DFT results

Cs₂CdSnTe₄ in #121; r2SCAN+rVV10; computed energy gap: 1.16 eV
Ba3SrO4 in Pm-3m; HSE06; computed minimum vertical gap between the valence and conduction bands: 3.46 eV; bandgap calculated with spin–orbit coupling (SOC): 3.36 eV
Li2MnV3O8 in R3; HSE06; maximum magnetic moment on an individual atom: 4.01 μ_B; Js: 0.00 T; magnetic energy difference ΔE = E_other − EFM (lowest-energy other order): -3 meV per magnetic atom
Sr₃SiO₅ in #140; derived from diffusion Monte Carlo on cohesion (with LDA's fixed nodes) and from the RPA on formation and cohesion (on r2SCAN's orbitals); RPA underestimation of the cohesive energy: 0.25 eV atom⁻¹
AlSiTe in #166; HSE06; computed energy gap: 1.46 eV
antiperovskite Eu₃PbO; r²SCAN; shear elastic modulus: 38.6 GPa; elastic modulus (E): 93 GPa
Ba₂CuOsO₆ in #87, (112) facet; r²SCAN; WF: 4.46 eV
K₂PbF₄ in #55; r²SCAN; bulk modulus K: 33 GPa